compound	space group	case	functional	result
Si2CGe	P-4m2	under uniaxial strain of -2% in the [100] direction	PBE	c-axis lattice parameter 5.147 Å; mass density 3.833 g/cm^3; avg. NN distance rNN 2.070 Å; minimum first-shell coordination distance d_min of Si 1.975 Å; longest Si bond length in the first coordination shell 2.006 Å; ⟨ε⊥⟩ 0.892 %
niobium gallium carbide (NbGaC2)	P-3m1	-	PET-OMAD-S (machine-learned potential)	ΔEf 0.31 eV atom⁻¹